Calculated properties

amorphous InGaZnO4, In atom (bonded to 4 O; to 5 O without the defect; 2.67 Å from the defect) at an O vacancy (charge +2; the missing O was bonded to 2 In and 2 Ga; nearest metals Ga at 2.2 Å, In at 2.3 Å, Ga at 2.3 Å, In at 2.7 Å and Zn at 3.0 Å) / DFT-r2SCAN (remark: not checked against measurements; a learned potential made the glass; includes a lasting rearrangement of the glass; without the cell's charged background, about 0.2 eV higher per unit of positive charge; with the core hole its sign may differ) / In 1s binding energy shift in the initial-state approximation, relative to the In mean in the pristine film: -0.11 eV / change in the atom's initial-state In 1s binding energy on introducing the defect: 0.05 eV